1. hydroxylated anatase TiO$_{2}$(001) surface (4.7 terminal OH/nm²), surface Ti atom (bonded to 6 O; 1.5 Å below the adsorbate-free surface's top heavy atom) beside intact adsorbed Si(nPr)Cl3, θ = 0.78 nm⁻²: r2SCAN ΔSCF on r2SCAN+rVV10 geometries (remark: its lab check passed, but had no case like this; the real surface's full reconstruction is left out; less sure for a transition metal in a compound) Ti 2p3/2 CLS in the initial-state approximation, relative to the substrate peak -0.41 eV